Calculated properties

Calculations on the (100) surface of Sc2Pd2Ge in C2/c (8.5 Å film) with r2SCAN yield an avg. NN distance r_NN of 2.607 Å, a slab thickness between the outermost nuclei of 6.746 Å and a minimum distance between any two atoms of 2.563 Å.

With HSE06, we obtain for the (100) face of rubidium silver bismuth chloride (Rb2AgBiCl6) in I4/m (11.0 Å thick film) an avg. NN distance r_NN of 2.746 Å, a slab thickness between the outermost nuclei of 10.22 Å and a minimum distance between any two atoms of 2.460 Å.

With r2SCAN, we obtain for the (11-20) surface of TiS in P63/mmc (14.4 Å film) an avg. NN distance r_NN of 2.425 Å, a slab thickness between the outermost nuclei of 13.41 Å and a minimum distance between any two atoms of 2.296 Å.

With r2SCAN, we obtain for the (11-20) AgMgSc4Zn2 surface in R-3m (7.2 Å thick film) an avg. NN distance r_NN of 2.861 Å, a slab thickness between the outermost nuclei of 5.545 Å and a minimum distance between any two atoms of 2.781 Å.